Computed values

We ran r2SCAN+rVV10 with HSE06 band edges on a NiAl (110) contact to HfSe$_2$ monolayer (remark: this method failed a lab check: a barrier's change between two contacts, against spectra) and found that its n-type Schottky barrier height is 0.304 eV and its p-type Schottky barrier height is 0.832 eV.
We ran r2SCAN+rVV10 with HSE06 band edges on I4/mmm HfH$_2$ (101) on top of I$\bar{4}$2d AgInTe$_2$ (001) (remark: this method failed a lab check: a barrier's change between two metals on one substrate) and found that its n-type Schottky barrier height is 0.625 eV and its p-type Schottky barrier height is 0.172 eV.
When Fm-3m Ag(111) on I41/a CaWO4(101) is calculated with r2SCAN+rVV10 with HSE06 band edges (remark: this method failed a lab check: a barrier's change between two metals on one substrate), the n-type Schottky barrier height is 2.18 eV and the p-type Schottky barrier height is 3.40 eV.
We ran r2SCAN+rVV10 with HSE06 band edges on I41/amd Sn(110) on Fd-3m La2Hf2O7(110) (remark: this method failed a lab check: a barrier's change between two metals on one substrate) and found that its n-type Schottky barrier height is 2.16 eV and its p-type Schottky barrier height is 3.75 eV.
We ran r2SCAN+rVV10 with HSE06 band edges on a CuZn (110) contact to WSe$_2$ monolayer (remark: this method failed a lab check: a barrier's change between two contacts, against spectra) and found that its n-type Schottky barrier height is 0.642 eV and its p-type Schottky barrier height is 1.11 eV.
We ran r2SCAN+rVV10 with HSE06 band edges on Fm$\bar{3}$m Pt (111) on top of I$\bar{4}$2d AgGaTe$_2$ (101) (remark: this method failed a lab check: a barrier's change between two metals on one substrate) and found that its n-type Schottky barrier height is 0.692 eV and its p-type Schottky barrier height is 0.366 eV.
When P6$_3$/mmc C (0001) on top of P$\bar{3}$m1 Ge$_2$Sb$_2$Te$_5$ (0001) is calculated with r2SCAN+rVV10 with HSE06 band edges (remark: this method failed a lab check: a barrier's change between two metals on one substrate), the n-type Schottky barrier height is 0.255 eV and the p-type Schottky barrier height is 0.0783 eV.
We ran r2SCAN+rVV10 with HSE06 band edges on P-421c Pd4Se(110) on Cc Ga2Se3(010) (remark: this method failed a lab check: a barrier's change between two metals on one substrate) and found that its n-type Schottky barrier height is 1.17 eV and its p-type Schottky barrier height is 0.888 eV.
When Im$\bar{3}$m K (100) on top of Fm$\bar{3}$m LiF (100) is calculated with r2SCAN+rVV10 with HSE06 band edges (remark: this method failed a lab check: a barrier's change between two metals on one substrate), the n-type Schottky barrier height is 3.91 eV and the p-type Schottky barrier height is 7.94 eV.
When Pm-3m LuMg(100) on Fm-3m BaO(100) is calculated with r2SCAN+rVV10 with HSE06 band edges (remark: this method failed a lab check: a barrier's change between two metals on one substrate), the n-type Schottky barrier height is 0.0276 eV and the p-type Schottky barrier height is 3.20 eV.
We ran r2SCAN+rVV10 with HSE06 band edges on monolayer WSi2N4 on ZrC(100) (remark: this method failed a lab check: a barrier's change between two contacts, against spectra) and found that its n-type Schottky barrier height is 0.733 eV and its p-type Schottky barrier height is 1.96 eV.
When a-GaScO$_3$ deposited on 4H-SiC is calculated with r2SCAN with hybrid band edges (remark: a learned potential made the glass; this method failed a lab check: barrier for electrons), the barrier height for electrons going from 4H-SiC to GaScO$_3$ is 0.153 eV.
We ran r2SCAN with HSE06 band edges on the CdTe (110)/Cr interface (remark: this method failed a lab check: a barrier's change between two contacts on one III–V crystal; this method failed a lab check: a barrier's change between two nitrides or other such compounds on Si or Ge) and found that its n-type Schottky barrier height is -0.312 eV and its p-type Schottky barrier height is 1.56 eV. Experiment gives Cr on CdTe a Schottky barrier for holes of 0.99 eV (single crystal, p-type, stoichiometric surface, cleaved or hydrogen heat treated).
We ran r2SCAN+rVV10 with HSE06 band edges on Fm$\bar{3}$m NbN (100) on top of Cc Cu$_2$GeSe$_3$ (010) (remark: this method failed a lab check: a barrier's change between two metals on one substrate) and found that its n-type Schottky barrier height is 0.0646 eV and its p-type Schottky barrier height is 0.419 eV.
When P$\bar{6}$m2 WN (10$\bar{1}$0) on top of P$\bar{4}$2m AgIn$_5$Se$_8$ (001) is calculated with r2SCAN+rVV10 with HSE06 band edges (remark: this method failed a lab check: a barrier's change between two metals on one substrate), the n-type Schottky barrier height is 0.267 eV and the p-type Schottky barrier height is 0.914 eV.
When Fm$\bar{3}$m Cu (111) on top of R$\bar{3}$m KYS$_2$ (0001), fit 4 is calculated with r2SCAN+rVV10 with HSE06 band edges (remark: this method failed a lab check: a barrier's change between two metals on one substrate), the n-type Schottky barrier height is 2.92 eV and the p-type Schottky barrier height is 0.333 eV.
We ran r2SCAN with HSE06 band edges on the InAlAs$_2$ (110)/Rh$_2$Si interface (remark: this method failed a lab check: a barrier's change between two contacts on one III–V crystal; this method failed a lab check: a barrier's change between two nitrides or other such compounds on Si or Ge) and found that its n-type Schottky barrier height is 0.386 eV and its p-type Schottky barrier height is 0.974 eV.
We ran r2SCAN+rVV10 with HSE06 band edges on Pm$\bar{3}$m TbZn (100) on top of I4/mmm Ba$_2$HfS$_4$ (001) (remark: this method failed a lab check: a barrier's change between two metals on one substrate; 4f levels left out) and found that its n-type Schottky barrier height is -1.18 eV and its p-type Schottky barrier height is 2.80 eV.
We ran r2SCAN+rVV10 with HSE06 band edges on P-6m2 TaN(10-10) on R-3m Ba3P2O8(0001), fit 2 (remark: this method failed a lab check: a barrier's change between two metals on one substrate) and found that its n-type Schottky barrier height is 6.18 eV and its p-type Schottky barrier height is 0.877 eV.
We ran r2SCAN+rVV10 with HSE06 band edges on P63/mmc NbSe2(0001) on F-43m YNiSb(110) (remark: this method failed a lab check: a barrier's change between two metals on one substrate) and found that its n-type Schottky barrier height is 0.220 eV and its p-type Schottky barrier height is 0.181 eV.
We ran r2SCAN+rVV10 with HSE06 band edges on Pm$\bar{3}$m SrTl (100) on top of Pnma BaH$_2$ (100) (remark: this method failed a lab check: a barrier's change between two metals on one substrate) and found that its n-type Schottky barrier height is 1.28 eV and its p-type Schottky barrier height is 2.61 eV.
When Pnma Co$_2$Si (101) on top of I4$_1$/amd ScVO$_4$ (101) is calculated with r2SCAN+rVV10 with HSE06 band edges (remark: this method failed a lab check: a barrier's change between two metals on one substrate), the n-type Schottky barrier height is 0.420 eV and the p-type Schottky barrier height is 3.72 eV.
When Ru (0001) on a NaCl (110) (rock salt type) substrate is calculated with r2SCAN+rVV10 with HSE06 band edges, the n-type Schottky barrier height is 2.63 eV.
We ran r2SCAN+rVV10 with HSE06 band edges on P6$_3$/mmc Re (0001) on top of Pnma Sb$_2$Se$_3$ (100) (remark: this method failed a lab check: a barrier's change between two metals on one substrate) and found that its n-type Schottky barrier height is 0.717 eV and its p-type Schottky barrier height is 0.624 eV.